Simulation summary

Compound & Case & Method & Remark & Nuclear quadrupole coupling constant C_Q of ¹⁷O [MHz] \\
\hline
amorphous InGaZnO4 with a low mass density of 4.75 g cm⁻³ & O atom (bonded to 1 In, 1 Ga and 2 Zn; 3.41 Å from the defect) at interstitial H (charge +1; as a hydroxyl; nearest metals Zn at 2.4 Å, Ga at 2.5 Å, Zn at 2.7 Å, Zn at 3.3 Å and Zn at 3.3 Å) & LAK on r2SCAN geometries & such values missed their lab check; a learned potential made the glass; includes a lasting rearrangement of the glass & -1.63 \\